Calculated properties

We ran binary-encounter-Bethe (BEB) theory on G0W0 levels//ωB97X-D3(BJ) on gaseous SbEt3 (name: triethylantimony) (remark: not checked against measurements) and found that its energy of the electron-impact ionisation cross-section maximum is 66 eV.

When gaseous P(OH)3 (name: trihydroxyphosphine) is calculated with binary-encounter-Bethe (BEB) theory on G0W0 levels//ωB97X-D3(BJ) (remark: not checked against measurements), the energy of the electron-impact ionisation cross-section maximum is 87 eV.

When gaseous AsH(NEt2)2 (name: bis(diethylamino)arsine) is calculated with binary-encounter-Bethe (BEB) theory on G0W0 levels//ωB97X-D3(BJ) (remark: not checked against measurements), the energy of the electron-impact ionisation cross-section maximum is 71 eV.

We ran binary-encounter-Bethe (BEB) theory on G0W0 levels//ωB97X-D3(BJ) on gaseous SeH(SiH3) (name: hydrido(silyl)selenium) (remark: not checked against measurements) and found that its energy of the electron-impact ionisation cross-section maximum is 58 eV.

We ran binary-encounter-Bethe (BEB) theory on Hartree-Fock orbitals with an ωB97M-V threshold on gaseous MgCpCl (name: chloro(cyclopentadienyl)magnesium) (remark: not checked against measurements) and found that its energy of the electron-impact ionisation cross-section maximum is 70 eV.

When gaseous SiCl3 (name: silicon trichloride) is calculated with binary-encounter-Bethe (BEB) theory on G0W0 levels//ωB97X-D3(BJ) (remark: not checked against measurements), the energy of the electron-impact ionisation cross-section maximum is 67 eV.

We ran binary-encounter-Bethe (BEB) theory on Hartree-Fock orbitals with an ωB97M-V threshold on gaseous GaCl2(NiPr2) (name: dichloro(diisopropylamido)gallium) (remark: not checked against measurements) and found that its energy of the electron-impact ionisation cross-section maximum is 76 eV.

When gaseous Se(vinyl)Cl (name: chloro(vinyl)selenium) is calculated with binary-encounter-Bethe (BEB) theory on G0W0 levels//ωB97X-D3(BJ) (remark: not checked against measurements), the energy of the electron-impact ionisation cross-section maximum is 66 eV.